DFT results

[r²SCAN] rhombohedral Al4C3 (R-3m), at 10 GPa: harmonic mean of the directional hole effective masses = 0.786 m_0